ordered Hf0.5Zr0.5O2 [Pc], W–N defect pair (W_Hf–N_O), polar orthorhombic phase, Hf and Zr in alternate (001) planes, charge -1, spin 1, on the O site with 2 Hf and 2 Zr at a mean 2.19 Å, about C1 symmetry, nucleus: N with 1 W at 2.05 Å, 2 Zr at 2.09 to 2.18 Å and 1 Hf at 2.19 Å, part of the defect, 2.05 Å from the atom with the most spin / r²SCAN on HSE06 geometries / ¹⁴N nuclear quadrupole coupling constant 1.22 MHz / net spin within the atom's Voronoi cell 0.072 electrons